Task: estimate the DFT-r2SCAN result for Ti2VPd in P4/mmm, No. 123.
Answer: mean Bader charge on titanium atoms 0.98 e, mean Bader charge on vanadium atoms -0.47 e and mean Bader charge on palladium atoms -1.49 e

Q: What does r2SCAN+rVV10 give for C17H10FN3O2 in P-1, No. 2?
A: The mean Bader charge on carbon atoms is 0.22 e, the mean Bader charge on hydrogen atoms is 0.10 e, the mean Bader charge on oxygen atoms is -1.19 e, the mean Bader charge on nitrogen atoms is -0.54 e and the mean Bader charge on fluorine atoms is -0.70 e.

Q: What does DFT-r2SCAN give for A15 Nb3Ga?
A: The mean Bader charge on niobium atoms is 0.30 e and the mean Bader charge on gallium atoms is -0.89 e.

Q: What does DFT-r2SCAN give for MgWPt6 in P4/mmm, No. 123?
A: The mean Bader charge on magnesium atoms is 1.65 e, the mean Bader charge on tungsten atoms is 1.46 e and the mean Bader charge on platinum atoms is -0.52 e.

Task: estimate the r2SCAN+rVV10 result for RbTl2VSe4 in I-42m.
Answer: mean Bader charge on rubidium atoms 0.80 e, mean Bader charge on thallium atoms 0.54 e, mean Bader charge on vanadium atoms 1.43 e and mean Bader charge on selenium atoms -0.83 e

Q: What does r2SCAN+rVV10 give for RbNpS2 in P63/mmc?
A: The mean Bader charge on rubidium atoms is 0.80 e, the mean Bader charge on neptunium atoms is 1.88 e and the mean Bader charge on sulfur atoms is -1.34 e.

Q: What does DFT-r2SCAN give for Y3Fe7Al2 in R-3m, No. 166?
A: The mean Bader charge on yttrium atoms is 1.50 e, the mean Bader charge on iron atoms is -0.79 e and the mean Bader charge on aluminum atoms is 0.53 e.

Task: estimate the DFT-r2SCAN result for Y3MgIr2PdZn2 in Amm2, No. 38.
Answer: mean Bader charge on yttrium atoms 1.68 e, mean Bader charge on magnesium atoms 1.45 e, mean Bader charge on iridium atoms -2.27 e, mean Bader charge on palladium atoms -1.71 e and mean Bader charge on zinc atoms -0.12 e

Q: What does r2SCAN+rVV10 give for Na2HgIn2Cl6 in C2/m?
A: The mean Bader charge on sodium atoms is 0.89 e, the mean Bader charge on mercury atoms is 0.03 e, the mean Bader charge on indium atoms is 1.18 e and the mean Bader charge on chlorine atoms is -0.69 e.

Task: estimate the DFT-r2SCAN result for Pt8Cu2Sn in C2/m, No. 12.
Answer: mean Bader charge on platinum atoms -0.27 e, mean Bader charge on copper atoms 0.44 e and mean Bader charge on tin atoms 1.26 e

Task: estimate the DFT-r2SCAN result for ErTiSi in P4/nmm, No. 129.
Answer: mean Bader charge on erbium atoms 1.42 e, mean Bader charge on titanium atoms 0.84 e and mean Bader charge on silicon atoms -2.26 e

Q: What does DFT-r2SCAN give for La2MgPt2 in P4/mbm?
A: The mean Bader charge on lanthanum atoms is 1.45 e, the mean Bader charge on magnesium atoms is 0.92 e and the mean Bader charge on platinum atoms is -1.91 e.

Task: estimate the DFT-r2SCAN result for Y3Mg7 in C2/m, No. 12.
Answer: mean Bader charge on yttrium atoms 0.94 e and mean Bader charge on magnesium atoms -0.40 e

Task: estimate the DFT-r2SCAN result for Ba12Pd5O2 in C2/m, No. 12.
Answer: mean Bader charge on barium atoms 1.00 e, mean Bader charge on palladium atoms -1.80 e and mean Bader charge on oxygen atoms -1.49 e

Task: estimate the r2SCAN+rVV10 result for Sr2IBrF2 in P4mm, No. 99.
Answer: mean Bader charge on strontium atoms 1.65 e, mean Bader charge on iodine atoms -0.76 e, mean Bader charge on bromine atoms -0.80 e and mean Bader charge on fluorine atoms -0.87 e

Q: What does DFT-r2SCAN give for ZnGa3Al12 in P4/mmm, No. 123?
A: The mean Bader charge on zinc atoms is -0.61 e, the mean Bader charge on gallium atoms is -0.89 e and the mean Bader charge on aluminum atoms is 0.27 e.